Compound; Space group; Method; Result; measured
AgAlS2; Pna21; HSE06; "calculated E_g (direct) 3.32 eV; calculated band-gap energy (incl. SOC) 3.30 eV"; AgAlS2 (chalcopyrite, I-42d): band gap 3.13 eV
trigonal InCo8Zr3; P3m1, trigonal; r2SCAN; ΔE_f -0.19 eV per atom; -
monoclinic Zn2PtTi; P21/m, monoclinic; r2SCAN; "⟨q_Bader⟩(Ti) 1.50 e; ⟨q_Bader⟩(Pt) -1.56 e; ⟨q_Bader⟩(Zn) 0.03 e"; -
triclinic C15H19NO4; P-1, triclinic; HSE06; calculated energy gap 4.34 eV; -
In2MoO6; P42/mnm; r²SCAN+SOC; r²SCAN bandgap including SOC 1.34 eV; -
C14H10Cl4Fe2N8; P21/c; r²SCAN+rVV10; "Pugh's ratio B/G 2.18; longitudinal sound velocity 3.96 km/s; v_t 2.11 km/s; average sound speed v_avg 2.36 km/s; T_Debye 315 K; glass limit of κ_lat 0.91 W/(m K)"; -
monoclinic AgTl3F6; C2/m, monoclinic; r²SCAN shifted to the HSE06 gap; "threshold energy for direct absorption of 1 per micrometer 3.57 eV; calculated absorption onset energy minus bandgap 0.06 eV; threshold energy for direct absorption of 10 per micrometer 3.73 eV; direct absorption coefficient at 589 nm 0.00 per μm; η_max of an ideal 0.5 μm thick solar cell (direct transitions only) 1.0 %"; -
C16H18O6; P-1; r²SCAN+rVV10; "⟨q_Bader⟩(C) 0.31 e; ⟨q_Bader⟩(H) 0.12 e; ⟨q_Bader⟩(O) -1.20 e"; -
orthorhombic Os2ThB2; Fddd, orthorhombic; r2SCAN; "interband contribution to ε_2 at 3 eV 16; interband contribution to ε_2 at 5 eV 12"; -
orthorhombic Tl2LiNaTe2; Ibam, orthorhombic; r²SCAN+rVV10; "thallium 6s occupation number per atom 1.9; centroid of the occupied Tl 6s PDOS (E_VBM = 0) -4.82 eV; thallium 6p occupation number per atom 1.1; tellurium 5s occupation number per atom 1.8; centroid of the occupied Te 5s PDOS (E_VBM = 0) -10.11 eV; tellurium 5p occupation number per atom 4.8"; -
monoclinic C8H4ClN2OTl; P21/c, monoclinic; r²SCAN+rVV10 shifted to the HSE06 gap; "principal refractive index at 589 nm (16° from a) 1.80; RI at 589 nm (22° from the c axis) 2.13; refractive index n_b at 589 nm 2.14"; -
NbMnFeGe; F-43m; r2SCAN; bulk modulus 146 GPa; -